First-principles data

formula, case, method, remark, lower bound on log10(r_uptake on W(110) / r_uptake on SiO₂) at 150 °C, "upper bound for the uptake rate on W(110) relative to that on SiO₂, as log10, at 150 °C"
bare W(110) vs. a-SiO₂ (4.1 OH/nm²), "initial uptake of bis(acetylacetonato)dicarbonylruthenium with no inhibitor, under 10 Pa of precursor", transition-state theory on rev-vdW-DF2//r²SCAN+rVV10 (no better than guessing on published processes), "this method missed its lab check on sticking probabilities; first steps on ideal surfaces, not a film's selectivity; one patch of a glass that a learned potential made; the limits are for a further step that takes 1 s or no time; the slab has a lower form; this approach missed its lab check on selectivity; uptake on SiO2 is rough; uptake on W(110) may be too high", 6.8, 12.8